Calculated properties

Within r2SCAN+rVV10, SrCoOSe (P63mc) is found to have a D_calc of 5.09 g cm⁻³, a decomposition energy (negative if stable) of 38 meV per atom and a cohesive energy (E_coh) of 4.89 eV atom⁻¹.

manganese silicon nitride (P41212) (transition: Néel) was studied in r2SCAN fit to orders, where its MFA antiferromagnetic transition temperature T_N by energy-mapping analysis equals 753 K, its Weiss constant from a fit to ordered spin states equals -1138 K, its magnon bandwidth W from a fit to the energies of magnetic configurations equals 89 meV and its magnon velocity from energy mapping equals 22.0 km s⁻¹.

Within HSEsol, BaCdS2 (P3121) is found to have a total magnetic moment per atom of 0.0 Bohr magnetons per atom.

CsMn2Cd2As3 (P63/mmc) was studied in r2SCAN+rVV10, where its average volume per atom equals 26 Å^3/atom.

cobaltous bromide (Pnnm) was studied in r2SCAN+U, where its total magnetic moment per atom equals 0.0 Bohr magnetons per atom.

Within DFT (r2SCAN), MnVSe2 (R-3m) is found to have a calculated direct gap E_g^dir of 0.68 eV.

Within DFT (r2SCAN), TaCoB (Pnma) is found to have an E_f of -0.6 eV atom⁻¹.

Within r2SCAN+rVV10, Mg3I2Cl4 (Cmce) is found to have an E_f of -1.9 eV atom⁻¹.